When one impact of a neutral 25 eV H atom on bare α-SiO$_{2}$ (quartz) (0001), siloxane-closed (incident along the normal, aimed at a point 0.1 Å from the highest Si atom, on a line that passes 1.57 Å from O at the top and 1.51 Å from O 0.1 Å below the top, slab at 0 K, depths below the host's highest atom, negative above it) is calculated with r²SCAN molecular dynamics (remark: the pseudopotentials make the closest collision's repulsion too low; one trajectory, not a mean), the projectile depth at 0.1 fs is -2.41 angstrom, the projectile depth at 1 fs is -1.78 angstrom, the projectile depth at 2 fs is -1.15 angstrom, the projectile depth at 2.9 fs is -0.54 angstrom, the projectile depth at 4.1 fs is -0.06 angstrom and the projectile depth at 4.6 fs is -0.18 angstrom.